According to r2SCAN, the (001) surface of Sr2YTaO6 (space group P21/c) has a surface energy of 1.2 J/m2.